DFT results

With DD-PBE0 on HSE06 geometries, we obtain for a P substitutional on Al (P_Al) in wurtzite aluminum nitride (P6_3mc, No. 186) (charge -3, spin 1/2, about C1 symmetry, nucleus: Al with 4 N at 1.86 to 1.92 Å and 1 P at 2.55 Å, 2.55 Å from the atom with the most spin) (remark: this charge is never the stable one) a ²⁷Al quadrupolar coupling constant of -4.09 MHz and a Voronoi atomic spin population ρ of 0.018 electrons.
Calculations on a Cu substitutional on Al (Cu_Al) in alpha-aluminum oxide (charge 0, spin 1, about C3 symmetry, nucleus: Al with 6 O at 1.84 to 1.98 Å, 3.24 Å from the atom with the most spin, mean of 3 alike) with r²SCAN on HSE06 geometries yield a ²⁷Al quadrupolar coupling constant of 2.05 MHz and a Voronoi atomic spin population ρ of 0.001 electrons.